DFT results

According to r2SCAN meta-GGA, Mg2Zr3Au3 in P63/mcm, No. 193 has a real part ε1 of the complex permittivity for 633 nm light of -9.7 and an optical dielectric constant (imaginary part, 633 nm) of 29.

At the r2SCAN meta-GGA level, ZrVZn4 in F-43m, No. 216 shows a real part ε1 of the complex permittivity for 633 nm light of 1.8 and an optical dielectric constant (imaginary part, 633 nm) of 32.

According to r2SCAN meta-GGA, RhTi6S12 in C2/m, No. 12 has a real part ε1 of the complex permittivity for 633 nm light of 3.7 and an optical dielectric constant (imaginary part, 633 nm) of 11.

At the r2SCAN meta-GGA level, Y5Sc4 in I4/mmm shows a real part ε1 of the complex permittivity for 633 nm light of -3.8 and an optical dielectric constant (imaginary part, 633 nm) of 16.

At the r2SCAN meta-GGA level, Sc2Ir5GaSi2 in P4/mbm, No. 127 shows a real part ε1 of the complex permittivity for 633 nm light of 7.2 and an optical dielectric constant (imaginary part, 633 nm) of 14.

According to r2SCAN meta-GGA, Rh2PtZn in I-4m2, No. 119 has a real part ε1 of the complex permittivity for 633 nm light of -4.5 and an optical dielectric constant (imaginary part, 633 nm) of 36.

According to r²SCAN+rVV10, Th4GeTe4 in C2/m, No. 12 has a real part ε1 of the complex permittivity for 633 nm light of 5.8 and an optical dielectric constant (imaginary part, 633 nm) of 4.0.

At the r2SCAN meta-GGA level, SrPtZnAl in R3m, No. 160 shows a real part ε1 of the complex permittivity for 633 nm light of -10 and an optical dielectric constant (imaginary part, 633 nm) of 8.5.

According to r2SCAN meta-GGA, MnPd2Ag in I4/mmm, No. 139 has a real part ε1 of the complex permittivity for 633 nm light of -1.5 and an optical dielectric constant (imaginary part, 633 nm) of 29.

At the r2SCAN meta-GGA level, LaRuZn in P-62m, No. 189 shows a real part ε1 of the complex permittivity for 633 nm light of -10 and an optical dielectric constant (imaginary part, 633 nm) of 32.

At the r²SCAN+rVV10 level, Tl3BiSe4 in R-3m shows a real part ε1 of the complex permittivity for 633 nm light of 20 and an optical dielectric constant (imaginary part, 633 nm) of 12.

At the r2SCAN meta-GGA level, YHf5 in P-62m shows a real part ε1 of the complex permittivity for 633 nm light of 4.7 and an optical dielectric constant (imaginary part, 633 nm) of 25.